r²SCAN predicts that Rh on In's site in InAl3P4 in P-43m (an ordered alloy) has a closest rhodium–phosphorus distance, charge state +2 of 2.29 Å, a displacement of Rh from the lattice site in charge state +2 of 0.02 Å, a closest rhodium–phosphorus distance, charge state +1 of 2.31 Å, a displacement of Rh from the lattice site in charge state +1 of 0.07 Å, a closest rhodium–phosphorus distance, charge state -1 of 2.36 Å and a displacement of Rh from the lattice site in charge state -1 of 0.00 Å.